DFT results

Compound  Space group  Theory  Theoretical bandgap energy [eV]
hexagonal NaNbS2 (sodium niobium sulfide)  P63/mmc  hybrid DFT (HSE06)  1.13
orthorhombic FeWCl7 (iron tungsten chloride)  Ama2  r²SCAN+rVV10  0.17